* Sc3NiGa3Sn2 (P-62m): r²SCAN volume-normalised absorption cross-section of a small spherical particle in water over 400–700 nm 10 μm²/μm³, volume-normalised absorption cross-section of a small spherical particle in water over 700–1350 nm 4.2 μm²/μm³
* HfFeCo (Imma): r²SCAN volume-normalised absorption cross-section of a small spherical particle in water over 400–700 nm 12 μm²/μm³, volume-normalised absorption cross-section of a small spherical particle in water over 700–1350 nm 3.6 μm²/μm³
* LaCuIn₅ (P4/mmm, tetragonal): r²SCAN volume-normalised absorption cross-section of a small spherical particle in water over 400–700 nm 15 μm²/μm³, volume-normalised absorption cross-section of a small spherical particle in water over 700–1350 nm 3.5 μm²/μm³
* Mg3Pd (Pmmn): r²SCAN volume-normalised absorption cross-section of a small spherical particle in water over 400–700 nm 21 μm²/μm³, volume-normalised absorption cross-section of a small spherical particle in water over 700–1350 nm 3.2 μm²/μm³